Computed values

DFT-PBEsol gives CuCNO [P63mc] a me* of 0.63 m_0.